Computed values

formula  system  theory  remark  thermodynamic transition level ε(+1/0) relative to the Si valence band maximum [eV]
an O vacancy near the interface of HfO2/SiO2 on Si(001) (model 2)  1.6 Å into the amorphous SiO2 from interface 3, the second interface of SiO2 with HfO2, at a site bonded to 1 Hf + 2 Si  TASK  one site in one model; one charge is only metastable; the same calculation in HSE06 missed its lab check  -2.21
near-interface V_O in a ZrO2/SiO2/Si(001) heterostructure  1.8 Å from the second SiO2/ZrO2 interface, numbered 3, into amorphous ZrO2, 3 Zr bonded  DFT (r2SCAN)  one site in one model; one charge is only metastable; the glass itself may hold the carrier; the same calculation in HSE06 missed its lab check  1.03